* CoFePbTa (F-43m, cubic): PET-OMat-S (machine-learned potential) (remark: without LO-TO splitting) maximum zone-center phonon frequency (no LO-TO splitting) 191 cm-1
* ordered Hf0.25Zr0.75F2 (R3m, rhombohedral): DFT-LDA calculated band gap 1.0 eV
* Cu2In (Cmcm): r2SCAN meta-GGA density of states within about 0.2 eV of the Fermi energy 0.266 states/eV per atom, direction-averaged Drude plasma frequency 7.864 eV, directionally averaged resistivity–mean free path product 9.501 10⁻¹⁶ Ω m²
* S3Se3Sn2Zr (P3m1, trigonal), (0001) biaxial strain, ε = +1%: r²SCAN+D3(BJ) perpendicular strain ε⊥ along the (0001) normal -0.661 %
* Al2Ti (P6_222, hexagonal): PET-MAD-S 1.6 (machine-learned potential) lowest q = 0 optical phonon frequency ν_opt (minus sign if imaginary) -90.01 cm-1
* As4BaCo2Rh2Sr (C222, orthorhombic): AM05 (remark: doubtful: it includes the strain energy of another functional's geometry) E_f -0.7 eV/atom
* GeSc (Cmcm, orthorhombic): HSE06 hybrid DFT calculated band gap 0.0 eV
* ordered Sn0.25Si0.75 (P3m1, trigonal), (0001) biaxial strain, ε = +1.5%: r2SCAN meta-GGA calculated smallest direct gap 0.194 eV
* Ni3Sr2 (Immm, orthorhombic): r2SCAN meta-GGA E_f 0.1 eV/atom
* Cl6CsGeK (F-43m, cubic): MACE-MPA-0 (machine-learned potential) Debye temperature derived from elastic moduli 150.2 K
* AgBa2P (R3m, rhombohedral): DFT (PBEsol) effective mass of electrons 0.39 m₀
* AuGaS2 (I-42d): r²SCAN+D4 directionally averaged hole effective mass (harmonic mean) 0.222 m₀
* GeMgRb2Te4 (I-42m, tetragonal), (100) biaxial strain, ε = +0.8%: r2SCAN meta-GGA (remark: doubtful) ⟨ε∞⟩ 5.630, direction-averaged n(0) 2.373
* Zn4SSe2Te (Pmm2), +2.4% shear strain between [100] and [010]: r2SCAN meta-GGA (remark: without LO-TO splitting) maximum zone-center phonon frequency (no LO-TO splitting) 288 cm-1
* NaZnAsO4 (I-4): DFT (PBEsol) static relative permittivity 7
* BaCuSi2 (R-3m, rhombohedral): DFT (PBEsol) product of resistivity and electron mean free path in the ab plane 16.57 10⁻¹⁶ Ω m², (ρλ)_c 26.46 10⁻¹⁶ Ω m², Hill-averaged Poisson ratio 0.287, longitudinal acoustic velocity (polycrystalline average) 4.808 km s⁻¹, speed of sound (shear waves, polycrystal) 2.627 km s⁻¹, Debye temperature derived from elastic moduli 317.1 K